Simulation summary

We ran r²SCAN+rVV10 fit to orders, Monte Carlo on ClCrS (I4$_{1}$md) (transition: Curie) and found that its Curie temperature from energy mapping is 220 K.

We ran r²SCAN+U+rVV10 fit to orders, Monte Carlo on the cesium manganese chromium bromide CsMnCrBr$_{6}$ (R3) (transition: Curie) and found that its Curie temperature from energy mapping is 231 K.